Compound & Symmetry & Case & Theory & E$_{vac}$ − E$_F$ [eV] \\
\hline
MnCoAl & P4mm & (110) surface & r2SCAN meta-GGA & 4.67 \\